Computed values

Within WC, Ta substituting for Hf in HfFe4Pt (F-43m) (1 in 4) is found to have a density of states within about 0.4 eV of the Fermi level of 0.907 states/eV per atom, a spin polarisation near the Fermi level of -26.29 %, a net spin moment of the cell of 31.7 μB and a largest spin moment on one atom of 2.033 μB.

The Lu(i) (q = 0) defect in Ca3 Lu4 O9 (R3, rhombohedral) (32 atoms per supercell) was studied in DFT-r2SCAN, where its largest shift of a host atom equals 1.812 Å.

In6TeO12 (R-3) was studied in DD-RSH-CAM, where its calculated widest gap near the Fermi level equals 3.759 eV and its calculated gap between filled and empty levels equals 3.759 eV.

The C(i) (q = 0) defect in ordered Hf0.5Ti1.5C (P63/mmc, hexagonal) (48 atoms per supercell) was studied in DFT-r2SCAN (remark: doubtful: the cells may differ in a second way, such as a distortion that only some of them made, so their differences needn't come from the stated change), where its largest shift of a host atom equals 1.633 Å.

Mn1 V4 W3 (P4/mmm, tetragonal) was studied in SOGGA11, where its density of states within about 0.4 eV of the Fermi level equals 0.705 states/eV per atom.

Within DFT-HSE06, a (010) slab of manganese(II) orthogermanate (Pbam, orthorhombic) (4.6 Å thick film) (remark: not the ground state) is found to have a net moment of 1.43 μB per atom.

The P(S) defect (next to 2 Cu and 1 V) in Cu2 Rb1 S4 V1 (Ama2, orthorhombic) (substitution level 1/16) was studied in TASK (remark: doubtful: the result may have an error that comes from the set-up or the analysis), where its largest spin moment on one atom equals 0.219 μB.

Se1 Te5 Ti2 W1 (Cm, monoclinic) was studied in r²SCAN+rVV10, where its volume equals 26.1 Å³ per atom.